Computed values

zinc-blende beryllium telluride; CAM-B3LYP; calculated band gap 5.5 eV [experimental value: band gap = 2.8 eV (zinc blende, 300 K, indirect, optical reflection)]
BaLaCuS3 (Cmcm); DD-r2SCANH; calculated band gap 2.7 eV